Task: estimate the PBEsol ΔSCF on r²SCAN+rVV10 geometries result for a surface Mo atom (bonded to O and 10 Mo, and to N of the adsorbate; 0.9 Å below the adsorbate-free surface's top heavy atom) beside intact adsorbed HfCp(NMe2)3 on Mo(110), with half a layer of O in threefold hollows (2×1) (coverage 0.89 per nm²) (remark: its lab check passed, but had no case like this; at best metastable, as a reacted form is lower).
Answer: core-level Mo 3d5/2 binding energy (from the Fermi level, calibrated to one measured line) 228.09 eV and core-level Mo 3d5/2 binding-energy shift (relative to the substrate's own line) 0.19 eV